DyPt8P2 (space group C2/m, monoclinic)
functional: r2SCAN
position of the lowest plasmon resonance: 19.74 eV
hyperbolic bandwidth: 0.00 eV

Pd3Te2Se6 (space group R-3, rhombohedral)
functional: r2SCAN
position of the lowest plasmon resonance: 19.00 eV
hyperbolic bandwidth: 0.00 eV

Fe2AlSi (space group P4/mmm)
functional: r2SCAN
position of the lowest plasmon resonance: 23.20 eV
hyperbolic bandwidth: 0.00 eV

Ta4Zn3 (space group P6/mmm, hexagonal)
functional: r2SCAN
position of the lowest plasmon resonance: 17.71 eV
hyperbolic bandwidth: 0.00 eV

AlTa7N8 (space group Fm-3m, cubic)
functional: r2SCAN
position of the lowest plasmon resonance: 16.08 eV

Co3Al3Si (space group R-3m, rhombohedral)
functional: r2SCAN
position of the lowest plasmon resonance: 18.77 eV

TaPt6In (space group P4/mmm, tetragonal)
functional: r2SCAN
position of the lowest plasmon resonance: 23.86 eV
hyperbolic bandwidth: 0.00 eV

Sc2TaNbC4 (space group P2/m, monoclinic)
functional: r2SCAN
position of the lowest plasmon resonance: 17.55 eV
hyperbolic bandwidth: 0.00 eV

V6Ga2C (space group I4/mmm, tetragonal)
functional: r2SCAN
position of the lowest plasmon resonance: 17.49 eV
hyperbolic bandwidth: 0.00 eV

Sc4Ru7Ge6 (space group Im-3m, cubic)
functional: r2SCAN
position of the lowest plasmon resonance: 20.22 eV

La3TiBi5 (space group P63/mcm, hexagonal)
functional: r2SCAN+rVV10
position of the lowest plasmon resonance: 13.26 eV
hyperbolic bandwidth: 0.00 eV

PrB2C2 (space group P4/mbm, tetragonal)
functional: r2SCAN
position of the lowest plasmon resonance: 1.51 eV
transparency window width above the plasmon energy: 0.00 eV

Pd7Au (space group Fm-3m, cubic)
functional: r2SCAN
position of the lowest plasmon resonance: 21.75 eV

TiPtGa (space group P63/mmc, hexagonal)
functional: r2SCAN
position of the lowest plasmon resonance: 15.47 eV

Nb6RuAu (space group Pm-3, cubic)
functional: r2SCAN
position of the lowest plasmon resonance: 15.52 eV

V6PdGe (space group Pm-3, cubic)
functional: r2SCAN
position of the lowest plasmon resonance: 17.82 eV
plasmonic figure of merit −ε′/ε″ at 633 nm: 0.15

CaRh3Si2 (space group Imma, orthorhombic)
functional: r2SCAN
position of the lowest plasmon resonance: 18.41 eV

U2Ru3Be (space group R-3m, rhombohedral)
functional: r2SCAN
position of the lowest plasmon resonance: 15.20 eV

NiP3 (space group Im-3, cubic)
functional: r2SCAN
position of the lowest plasmon resonance: 20.77 eV

SrHg2 (space group P6/mmm, hexagonal)
functional: r2SCAN
position of the lowest plasmon resonance: 2.34 eV
transparency window width above the plasmon energy: 0.00 eV

Co3B (space group Pnma, orthorhombic)
functional: r2SCAN
position of the lowest plasmon resonance: 22.32 eV

Ta3WMo (space group C2/m, monoclinic)
functional: r2SCAN
position of the lowest plasmon resonance: 14.84 eV

SrPd5P2 (space group Immm, orthorhombic)
functional: r2SCAN
position of the lowest plasmon resonance: 14.90 eV
hyperbolic bandwidth: 0.00 eV

Ca2In3Sn3 (space group Pmmm)
functional: r2SCAN
position of the lowest plasmon resonance: 12.02 eV